First-principles data

vdW-DF-C09 predicts that a neutral Sn vacancy in orthorhombic RhPtPdSn in Pmmm (32-site supercell) has a mean density of states in a window of roughly ±0.4 eV centred on EF of 0.915 states/eV per atom. r2SCAN gives a Fe-on-Ni substitution (site 1 of 2) in G-phase Ti6Ni7Al16 (1/7 substitution) a mean density of states in a window of roughly ±0.4 eV centred on EF of 0.458 states/eV per atom. GAM gives rhombohedral Ta7Mo in R-3m a mean density of states in a window of roughly ±0.4 eV centred on EF of 1.113 states/eV per atom. r2SCAN predicts that a Ga-on-Ni substitution (next to 2 Ag, 4 Cu, 4 Ni and 2 Sn) in orthorhombic Ni8AgCu4Sn3 in Pmmm (1/16 substitution) has a mean density of states in a window of roughly ±0.4 eV centred on EF of 0.470 states/eV per atom. r²SCAN+D3(BJ) gives L12 Pt3Sn a mean density of states in a window of roughly ±0.4 eV centred on EF of 0.314 states/eV per atom. r2SCAN predicts that Ca4Au6In2Al7Ga in I-42m has a mean density of states in a window of roughly ±0.4 eV centred on EF of 0.380 states/eV per atom and a mixing enthalpy with respect to P-4m2 Ca2Au3InGa4 and P-4m2 Ca2Au3InAl4 of 7.720 meV/atom. r2SCAN predicts that orthorhombic UWB4 in Cmmm has a mean density of states in a window of roughly ±0.4 eV centred on EF of 0.483 states/eV per atom, a spin polarization P close to the Fermi level of 25.73 % and a largest atomic spin magnetic moment of 1.566 μ_B. r2SCAN gives a neutral Ta vacancy (site 3 of 3) in tetragonal Ta3V4Sn in P4/mmm (32-site supercell) a mean density of states in a window of roughly ±0.4 eV centred on EF of 1.120 states/eV per atom.